Computed values

- w-Ga₀.₇₅Sc₀.₂₅N:Al with Al at 50% of cation sites, zero stress, single Al₂₄Sc₁₂Ga₁₂N₄₈ SQS, homogeneous polarization switching via the nonpolar h-BN-like phase: r2SCAN+rVV10 ferroelectric polarization Ps along c, half of the total reversal 2P_s 118.9 μC/cm2, mean anion travel with respect to the cation sublattice 1.133 Å, path-averaged Z* per anion -3.01 e